- tetragonal barium gold fluoride (BaAu2F8) (No. 97): r2SCAN shifted to the HSE06 gap long-wavelength index of refraction 1.58, high-frequency dielectric constant 2.50, real refractive index (589 nm) 1.60, optical anisotropy Δn in the long-wavelength limit 0.098, Δn(589 nm) 0.105, reciprocal dispersive power 46
- tetragonal Sc2MgSiC (No. 123): r²SCAN interband ε_2 at 3 eV 16, interband ε_2 at 5 eV 7.4
- cubic lithium calcium bromide (Li6CaBr8) (No. 225): HSE06 calculated minimum vertical gap between the valence and conduction bands 5.99 eV, calculated E_g (with SOC) 5.80 eV, calculated E_g^dir (with SOC) 5.80 eV
- monoclinic Mg-Hf-Zr compound MgHf2Zr2 (No. 15): r²SCAN ⟨q_Bader⟩(Mg) 1.39 e, ⟨q_Bader⟩(Hf) -0.78 e, ⟨q_Bader⟩(Zr) 0.08 e
- tetragonal scandium cobalt indium carbide (Sc2CoInC) (No. 123): r²SCAN interband ε_2 at 0.5 eV 32, interband ε_2 at 0.75 eV 20, interband ε_2 at 1 eV 26, interband ε_2 at 1.25 eV 28, interband ε_2 at 1.5 eV 21, interband ε_2 at 2 eV 17
- orthorhombic Zr-Ti compound Zr2Ti (No. 63): r²SCAN reflectance at a wavelength of 450 nm 62 %, reflectance at a wavelength of 550 nm 61 %, reflectance at a wavelength of 633 nm 61 %, reflectance at a wavelength of 650 nm 60 %
- triclinic CoTi3V2(PO4)6 (No. 1): r2SCAN+U volume per atom 12.2 Å^3/atom
- tetragonal Ba-Y-Mg compound Ba3YMg4 (No. 123): r²SCAN N_5d(E_F) of Ba in states/(eV·Ba atom) 0.94, N_4d(E_F) of Y in states/(eV·Y atom) 1.18